Within rev-vdW-DF2//r²SCAN+rVV10, Al(CH3)3 adsorbed on Ge(100)-(2×1) with each dimer atom bonded to a single Cl (adsorbed without dissociation, 0.78/nm²) (remark: not checked against measurements; at best metastable, as a reacted form is lower in r2SCAN+rVV10) is found to have an adsorption energy (against half a free Al2Me6 molecule) of 0.09 eV.
Within r²SCAN+rVV10, BH3 on H-terminated Si(111), all top-layer Si dangling bonds capped by H (adsorbed without dissociation, 0.87/nm²) (remark: not checked against measurements) is found to have an adsorption energy (against half a free B2H6 molecule) of 0.25 eV.
Within HSE06-D3//r²SCAN+rVV10, AlMe3 adsorbed on GaN(0001), with three Cl for every four top Ga atoms (coverage 0.95 per nm², intact) (remark: not checked against measurements; the slab has an unscreened polarization field; at best metastable, as a reacted form is lower in r2SCAN+rVV10; a bond of the surface opens) is found to have an adsorption energy (against half a free Al2Me6 molecule) of -0.58 eV.
AlMe2Cl adsorbed on amorphous SiO2 with 2.1 OSiMe3 and 2.1 OH per nm² (adsorbed without dissociation, 0.69/nm²) was studied in rev-vdW-DF2//r²SCAN+rVV10 (remark: not checked against measurements; distant slab atoms move, so it may depend on the cell's size; one small patch, and a learned potential made the glass; the surface is metastable, as it has a lower form), where its adsorption energy (against half a free [AlMe2Cl]2 molecule) equals -0.53 eV.
Within ωB97M-V//r²SCAN+rVV10, AlMe2Cl adsorbed on β-Si3N4(0001) with 6.0 Cl and 6.0 NH per nm² (adsorbed without dissociation, 0.67/nm²) (remark: not checked against measurements; at best metastable, as a reacted form is lower in r2SCAN+rVV10) is found to have an adsorption energy (against half a free [AlMe2Cl]2 molecule) of 0.22 eV.
AlMe2Cl adsorbed on diamond(100)-(2×1), with one H on each dimer atom (adsorbed without dissociation, 0.99/nm²) was studied in RPBE-D3//r²SCAN+rVV10 (remark: not checked against measurements), where its adsorption energy (against half a free [AlMe2Cl]2 molecule) equals 0.14 eV.
Within vdW-DF2, AlCl3 adsorbate on the clean (111) surface of palladium (adsorbed without dissociation, 0.95/nm²) (remark: the same calculation in r2SCAN+rVV10 missed its lab check) is found to have an adsorption energy (against half a free Al2Cl6 molecule) of -0.76 eV.
AlMe3 adsorbed on fluorinated α-Al2O3(0001), with 15.3 bridging F per nm² (coverage 0.73 per nm², intact) was studied in rev-vdW-DF2//r²SCAN+rVV10 (remark: not checked against measurements), where its adsorption energy (against half a free Al2Me6 molecule) equals 0.10 eV.
Within rev-vdW-DF2, the N adatom on Cu(111) (N coverage 2.0 atoms/nm², lowest-energy site) (remark: this method missed its lab check on pure metals) is found to have an adsorption energy (N taken from gaseous NH3 minus 3/2 H2, negative if exothermic) of 2.20 eV.
AlCl3 on hydroxylated monoclinic HfO2(001) with 7.6 bridging OH per nm² (adsorbed without dissociation, 0.95/nm²) was studied in RPBE-D3//r²SCAN+rVV10 (remark: not checked against measurements; at best metastable, as a reacted form is lower in r2SCAN+rVV10), where its adsorption energy (against half a free Al2Cl6 molecule) equals -1.72 eV.